Simulation summary

Task: estimate the r²SCAN result for Rh5Cd2SiB2 (space group Pmmm).
Answer: formation energy -0.37 eV/atom

Q: What does vdW-DF-cx give for Ga2Se5 (space group C2/m)?
A: The volume is 24.2 Å³/atom.

Q: What does r2SCAN+U give for La4Zn2TaVO12 (space group P-1) (remark: the magnetic order is undecided)?
A: The largest atomic moment is 1.50 μB, the magnetisation is 0.09 T and the lead of parallel spins over the best other order is 0.0 meV per magnetic atom.

Task: estimate the r²SCAN result for TiGe3O8 (space group C2/m).
Answer: magnetic moment 0.00 μB/atom

Q: What does r²SCAN give for ZrNb5C6 (space group C2/m)?
A: The shear modulus is 207 GPa and the Young's modulus is 504 GPa.

Task: estimate the r²SCAN result for CsY2Hf3N6 (space group P-3m1).
Answer: density 8.96 g/cm³, energy above competing phases 43 meV/atom, cohesive energy 6.45 eV/atom and states at Fermi level 0.11 per eV per atom

Q: What does r²SCAN give for the (301) facet of lautite (CuAsS)?
A: The work function is 5.07 eV.

Q: What does r²SCAN give for Sc3MgC2 (space group P63/mmc)?
A: The volume is 17.8 Å³/atom.

Task: estimate the HSE06 result for Zn2Pt3O8 (space group P4332).
Answer: calculated band gap 2.47 eV

Task: estimate the r²SCAN result for the (101) facet of CrSeS (space group Imma) (slab: large).
Answer: adsorption energy of COOH by r2SCAN -1.75 eV, adsorption energy of HCOO by r2SCAN -1.52 eV and adsorption energy of COOH less that of HCOO by r2SCAN -0.23 eV

Task: estimate the r²SCAN result for SrCa2O3 (space group P-3m1).
Answer: formation energy -3.11 eV/atom

Task: estimate the the study of doping limits (r2SCAN+rVV10, against HSE06's band edges) result for BC2N (space group Cm).
Answer: p-type doping limit above the valence-band top -1.04 eV, n-type doping limit below the conduction-band bottom -0.85 eV and higher doping limit -0.85 eV

Q: What does r2SCAN+rVV10 give for Ba7Ga2Bi (space group Cmc21)?
A: The shear modulus is 8 GPa and the Young's modulus is 21 GPa.

Q: What does r²SCAN give for ZrNiP2 (space group P4/nmm)?
A: The formation energy is -1.02 eV/atom.

Task: estimate the HSEsol result for NaAlC (space group P4/nmm).
Answer: volume 13.0 Å³/atom

Q: What does r²SCAN give for KBaNb4WO9 (space group P4mm)?
A: The magnetic moment is 0.00 μB/atom.